First-principles data

We ran r²SCAN on KLaS2 in R-3m and found that its reciprocal of the direction-averaged inverse hole effective mass is 0.834 m_0, its modulus of rigidity (Hill average) is 24.57 GPa, its Young's modulus (Voigt–Reuss–Hill average) is 61.22 GPa, its elastic tensor component C11 is 85.58 GPa and its elastic tensor component C12 is 25.78 GPa.
We ran r2SCAN+D3(BJ) on Hf4TiSSe9 in Cm and found that its reciprocal of the direction-averaged inverse hole effective mass is 0.257 m_0.